Simulation summary

With DFT-r2SCAN, we obtain for ScPd3Zn2 intermetallic (space group Cmmm, orthorhombic) a volume of 15.0 Å³/atom.